Computed values

compound & space group & case & functional & remark & lowest zone-center optical phonon frequency (negative if imaginary) [cm⁻¹] \\
\hline
NaSbTe2 & P3m1 & - & LAK & doubtful & 15.02 \\
Cd3Hg3SSe5 & P3m1 & - & MACE-MPA-0+D3(BJ) (machine-learned potential) & - & 14.55 \\
BaO$_2$Sn & P4mm, tetragonal & - & LDA & - & 126.4 \\
AgAl$_3$ & Pm$\bar{3}$m, cubic & - & optB88-vdW & - & 60.34 \\
AlFe$_3$Si & Pm$\bar{3}$m, cubic & - & PET-OMat-S (machine-learned potential) & - & -75.16 \\
ScZnAlC2 & P-4m2 & at 12 GPa & GGA-PBEsol & - & 108.9 \\
Lu2TiCoO6 & Fm-3m & - & SevenNet-l3i5 (machine-learned potential) & - & -365.5 \\
Ca$_2$CsNb$_3$O$_{10}$ & P4/mmm, tetragonal & - & MACE-MPA-0 (machine-learned potential) & - & -106.2 \\